Simulation summary

KNiRhCl₆ (space group P312, No. 149), Rhᵢ×, 27 atoms per supercell; r2SCAN (remark: doubtful); net magnetic moment of the simulation cell (spin only): 4.999 μB; largest local magnetic moment (spin contribution): 1.575 μB
MgZnSn₃O₈ (space group Cm, No. 8), Snᵢ×, 26-atom cell, chemical potentials of the pure elements; MACE-MPA-0 (machine-learned potential); defect formation enthalpy ΔH_f: 3.16 eV
In₂HfO₅ (space group Cmcm, No. 63), (001)-oriented surface, t_film = 5.4 Å; GW (G0W0@PBEsol); computed minimum direct energy gap: 3.463 eV
SrCuGaN (space group P4/nmm, No. 129), (100)-oriented surface, t_film = 7.5 Å; r2SCAN+SOC (remark: doubtful: it includes the strain energy of another functional's geometry); γ_surf: 1.00 J/m^2
NaRhF₆ (space group Fm-3m, No. 225), (001)-oriented surface, t_film = 4.2 Å; PBEsol; γ_surf: 0.08 J/m^2
ordered SnPtS₂.₅Se₁.₅ (space group Pm, No. 6), V_{Sn}× (next to 5 S and 1 Se), 24-atom cell, chemical potentials of the pure elements; r2SCAN+D3(BJ); defect formation enthalpy ΔH_f: 5.69 eV
PdAu₁₂Ag₃ (space group P4/mmm, No. 123), V_{Au}× (site 4 of 5), 32-atom cell, chemical potentials of the pure elements; PBEsol; defect formation enthalpy ΔH_f: 0.83 eV
Ag₂In₂S₃O (space group Pm, No. 6); PBEsol; electron effective mass: 0.17 m_e
Y2Pt3PdGa2 (space group P3m1), neutral Y-on-Pt antisite (next to 3 Ga, 1 Pd, 3 Pt and 4 Y), 32-atom cell; SCAN+rVV10; density of electronic states g(E) within roughly 0.4 eV on either side of the Fermi level: 0.463 states/eV per atom
ordered Al₀.₃₇₅Ga₀.₆₂₅P₀.₅As₀.₅ (space group P-1, No. 2); LDA (remark: doubtful: it includes the strain energy of another functional's geometry); mixing enthalpy with respect to C2/m Al₂PAs and C2/m Ga₂PAs: 15.86 meV atom⁻¹
YLuSc₂O₆ (space group R3, No. 146), Sc_{Lu}×, 40 atoms per supercell; r2SCAN; average outward movement of the atoms coordinating the defect site: -0.066 Å; greatest distance moved by any host atom: 0.099 Å
SrAuZn₁₁ (space group P-1, No. 2), V_{Zn}× (next to 1 Au, 1 Sr and 12 Zn), 26-atom cell, chemical potentials of the pure elements; PBEsol (remark: doubtful); defect formation enthalpy ΔH_f: 0.91 eV
W₄Mo₄Cr (space group Fmmm, No. 69), (010)-oriented surface, t_film = 14.0 Å; vdW-DF-C09 (remark: doubtful: it includes the strain energy of another functional's geometry); γ_surf: 3.89 J/m^2
A15 V3Pt (space group Pm-3n), Pd substituting for V, 1 in 24; vdW-DF2 (remark: doubtful: it includes the strain energy of another functional's geometry); ΔE_sub: 0.38 eV
ZrNi₂Ge₃ (space group I4/mmm, No. 139), (101)-oriented surface, t_film = 7.7 Å; rev-vdW-DF2; work function φ: 4.88 eV
Zr₂Ti₂CN₃ (space group R3m, No. 160); WC; density of electronic states g(E) within roughly 0.2 eV on either side of the Fermi level: 0.335 states/eV per atom
LaCO (space group C2/m, No. 12), (010)-oriented surface, t_film = 4.0 Å; HSE06@PBE; computed minimum direct energy gap: 5.219 eV
ordered Hg₀.₅Zn₀.₅Se₀.₂₅Te₀.₇₅ (space group P3m1, No. 156); PBEsol; Voigt–Reuss–Hill shear modulus: 17.49 GPa; Young's modulus (Voigt–Reuss–Hill average): 46.71 GPa; single-crystal elastic constant C11: 70.11 GPa; single-crystal elastic constant C12: 37.48 GPa; single-crystal elastic constant C13: 30.38 GPa; single-crystal elastic constant C33: 89.40 GPa
Ba₂MgF₆ (space group I4/mmm, No. 139); SevenNet-0 (machine-learned potential); Voigt–Reuss–Hill shear modulus: 29.78 GPa; Young's modulus (Voigt–Reuss–Hill average): 75.82 GPa; single-crystal elastic constant C11: 108.8 GPa; single-crystal elastic constant C12: 26.30 GPa; single-crystal elastic constant C13: 37.89 GPa; single-crystal elastic constant C33: 81.07 GPa
La₅NS₄ (space group C2/m, No. 12), Zr_{La} (site 2 of 3), 1-in-15 replacement; HSE06 (remark: doubtful: it includes the strain energy of another functional's geometry); ΔE_sub: 1.06 eV
Sr₂Au₄AgZn₃ (space group C222, No. 21); HSE06; density of electronic states g(E) within roughly 0.4 eV on either side of the Fermi level: 0.328 states/eV per atom
SnHgSe2 (space group R3m); r2SCAN+D3(BJ); cell volume per atom: 30.2 Å^3/atom
ordered BaSn₀.₅Ge₀.₅ (space group P2₁/m, No. 11), V_{Ge}×, 32-atom cell, chemical potentials of the pure elements; rev-vdW-DF2 (remark: doubtful: it includes the strain energy of another functional's geometry); defect formation enthalpy ΔH_f: 1.69 eV
NiPS (space group Pca2₁, No. 29); MACE-MPA-0 (machine-learned potential); minimum optical phonon frequency ω_min at the Γ point (imaginary modes negative): 145.0 1/cm